Simulation summary

r2SCAN gives the (001) surface of RhNi5Cu6 [P2/m] (18.4 Å film) (remark: doubtful) a work function of 4.89 eV.